We ran r²SCAN on AgMg3Se4 (space group Pm-3m) (remark: metallic, and in good metals electrons carry most of the heat) and found that its bulk over shear modulus is 1.73, its longitudinal sound speed is 4.96 km/s, its transverse sound speed is 2.83 km/s, its mean sound speed is 3.14 km/s, its Debye temperature is 342 K and its minimum lattice thermal conductivity is 0.79 W/(m K).
We ran r²SCAN on Sn3ZnRh2Ca2 (space group Cm, monoclinic) (remark: metallic, and in good metals electrons carry most of the heat) and found that its bulk over shear modulus is 2.06, its longitudinal sound speed is 4.11 km/s, its transverse sound speed is 2.23 km/s, its mean sound speed is 2.49 km/s, its Debye temperature is 267 K and its minimum lattice thermal conductivity is 0.62 W/(m K).
When Ge3N4 (space group P31c) is calculated with r²SCAN, the bulk over shear modulus is 1.87, the longitudinal sound speed is 7.79 km/s, the transverse sound speed is 4.35 km/s, the mean sound speed is 4.85 km/s, the Debye temperature is 623 K and the minimum lattice thermal conductivity is 1.7 W/(m K).
We ran r²SCAN on GaPd4Sc (space group C2/m, monoclinic) (remark: metallic, and in good metals electrons carry most of the heat) and found that its bulk over shear modulus is 3.75, its longitudinal sound speed is 4.61 km/s, its transverse sound speed is 2.04 km/s, its mean sound speed is 2.31 km/s, its Debye temperature is 276 K and its minimum lattice thermal conductivity is 0.78 W/(m K).
We ran r²SCAN on Al4NbY (space group F-43m, cubic) (remark: metallic, and in good metals electrons carry most of the heat) and found that its bulk over shear modulus is 1.33, its longitudinal sound speed is 7.10 km/s, its transverse sound speed is 4.34 km/s, its mean sound speed is 4.80 km/s, its Debye temperature is 546 K and its minimum lattice thermal conductivity is 1.3 W/(m K).
When Mg3Pd2In2 (space group R-3m) is calculated with r²SCAN (remark: metallic, and in good metals electrons carry most of the heat), the bulk over shear modulus is 2.72, the longitudinal sound speed is 4.23 km/s, the transverse sound speed is 2.10 km/s, the mean sound speed is 2.36 km/s, the Debye temperature is 262 K and the minimum lattice thermal conductivity is 0.65 W/(m K).
When MgMn2(PO4)2F2 (space group P-1) is calculated with r²SCAN+U, the bulk over shear modulus is 1.64, the longitudinal sound speed is 7.07 km/s, the transverse sound speed is 4.10 km/s, the mean sound speed is 4.55 km/s, the Debye temperature is 597 K and the minimum lattice thermal conductivity is 1.7 W/(m K).
We ran r²SCAN+rVV10 on ZnCdSe2 (space group P-4m2, tetragonal) and found that its bulk over shear modulus is 2.97, its longitudinal sound speed is 3.98 km/s, its transverse sound speed is 1.92 km/s, its mean sound speed is 2.16 km/s, its Debye temperature is 219 K and its minimum lattice thermal conductivity is 0.51 W/(m K).
When Y2Ge2Bi (space group P4/mbm) is calculated with r²SCAN (remark: metallic, and in good metals electrons carry most of the heat), the bulk over shear modulus is 4.84, the longitudinal sound speed is 3.59 km/s, the transverse sound speed is 1.44 km/s, the mean sound speed is 1.63 km/s, the Debye temperature is 168 K and the minimum lattice thermal conductivity is 0.43 W/(m K).
When Fe5Ni3 (space group Cmmm) is calculated with r²SCAN (remark: metallic, and in good metals electrons carry most of the heat), the bulk over shear modulus is 2.35, the longitudinal sound speed is 5.85 km/s, the transverse sound speed is 3.05 km/s, the mean sound speed is 3.41 km/s, the Debye temperature is 451 K and the minimum lattice thermal conductivity is 1.3 W/(m K).
When Zn6PtPd (space group P4/mmm, tetragonal) is calculated with r²SCAN (remark: metallic, and in good metals electrons carry most of the heat), the bulk over shear modulus is 3.28, the longitudinal sound speed is 4.36 km/s, the transverse sound speed is 2.03 km/s, the mean sound speed is 2.29 km/s, the Debye temperature is 283 K and the minimum lattice thermal conductivity is 0.81 W/(m K).
We ran r²SCAN on Cu5Pt (space group Cmmm, orthorhombic) (remark: metallic, and in good metals electrons carry most of the heat) and found that its bulk over shear modulus is 2.93, its longitudinal sound speed is 4.74 km/s, its transverse sound speed is 2.30 km/s, its mean sound speed is 2.58 km/s, its Debye temperature is 334 K and its minimum lattice thermal conductivity is 0.98 W/(m K).
We ran r²SCAN on CrV5Ge2 (space group P-4m2, tetragonal) (remark: metallic, and in good metals electrons carry most of the heat) and found that its bulk over shear modulus is 1.82, its longitudinal sound speed is 6.49 km/s, its transverse sound speed is 3.66 km/s, its mean sound speed is 4.07 km/s, its Debye temperature is 514 K and its minimum lattice thermal conductivity is 1.4 W/(m K).
We ran r²SCAN on LaAg2BiS4 (space group P2/m) and found that its bulk over shear modulus is 4.27, its longitudinal sound speed is 3.64 km/s, its transverse sound speed is 1.54 km/s, its mean sound speed is 1.74 km/s, its Debye temperature is 182 K and its minimum lattice thermal conductivity is 0.46 W/(m K).
When La2O2(O2) (space group C2/m) is calculated with r²SCAN, the bulk over shear modulus is 2.49, the longitudinal sound speed is 5.59 km/s, the transverse sound speed is 2.86 km/s, the mean sound speed is 3.20 km/s, the Debye temperature is 385 K and the minimum lattice thermal conductivity is 1.0 W/(m K).
When Zn5Au4Ca2 (space group Fmmm, orthorhombic) is calculated with r²SCAN (remark: metallic, and in good metals electrons carry most of the heat), the bulk over shear modulus is 2.89, the longitudinal sound speed is 3.63 km/s, the transverse sound speed is 1.76 km/s, the mean sound speed is 1.98 km/s, the Debye temperature is 220 K and the minimum lattice thermal conductivity is 0.55 W/(m K).
We ran r²SCAN on MnNd2BaS5 (space group I4/mcm, tetragonal) and found that its bulk over shear modulus is 1.91, its longitudinal sound speed is 4.66 km/s, its transverse sound speed is 2.59 km/s, its mean sound speed is 2.88 km/s, its Debye temperature is 298 K and its minimum lattice thermal conductivity is 0.66 W/(m K).
We ran r²SCAN on InCuPtZr (space group F-43m, cubic) (remark: metallic, and in good metals electrons carry most of the heat) and found that its bulk over shear modulus is 3.85, its longitudinal sound speed is 4.33 km/s, its transverse sound speed is 1.90 km/s, its mean sound speed is 2.14 km/s, its Debye temperature is 247 K and its minimum lattice thermal conductivity is 0.68 W/(m K).
We ran r²SCAN on Ni2TbB2 (space group C2/c, monoclinic) (remark: metallic, and in good metals electrons carry most of the heat) and found that its bulk over shear modulus is 2.39, its longitudinal sound speed is 5.74 km/s, its transverse sound speed is 2.97 km/s, its mean sound speed is 3.33 km/s, its Debye temperature is 432 K and its minimum lattice thermal conductivity is 1.2 W/(m K).
When CuEuSF (space group P4/nmm, tetragonal) is calculated with r²SCAN, the bulk over shear modulus is 2.06, the longitudinal sound speed is 4.33 km/s, the transverse sound speed is 2.35 km/s, the mean sound speed is 2.62 km/s, the Debye temperature is 308 K and the minimum lattice thermal conductivity is 0.78 W/(m K).
We ran r²SCAN+rVV10 on Ge3TeSe2 (space group P21/m) and found that its bulk over shear modulus is 1.82, its longitudinal sound speed is 2.99 km/s, its transverse sound speed is 1.68 km/s, its mean sound speed is 1.87 km/s, its Debye temperature is 191 K and its minimum lattice thermal conductivity is 0.42 W/(m K).
We ran r²SCAN on InRh4Ca2Sb3 (space group P-4m2, tetragonal) (remark: metallic, and in good metals electrons carry most of the heat) and found that its bulk over shear modulus is 3.51, its longitudinal sound speed is 4.43 km/s, its transverse sound speed is 2.01 km/s, its mean sound speed is 2.27 km/s, its Debye temperature is 245 K and its minimum lattice thermal conductivity is 0.62 W/(m K).
We ran r²SCAN on Fe2Nd2Si2C (space group C2/m, monoclinic) (remark: metallic, and in good metals electrons carry most of the heat) and found that its bulk over shear modulus is 1.44, its longitudinal sound speed is 5.23 km/s, its transverse sound speed is 3.14 km/s, its mean sound speed is 3.47 km/s, its Debye temperature is 401 K and its minimum lattice thermal conductivity is 0.96 W/(m K).
When K2YInCl6 (space group R3) is calculated with r²SCAN+rVV10, the bulk over shear modulus is 4.11, the longitudinal sound speed is 2.98 km/s, the transverse sound speed is 1.28 km/s, the mean sound speed is 1.44 km/s, the Debye temperature is 135 K and the minimum lattice thermal conductivity is 0.30 W/(m K).